DFT-PBEsol predicts that Cu4SiGeSe6 (Cm) has a bulk modulus of 72 GPa.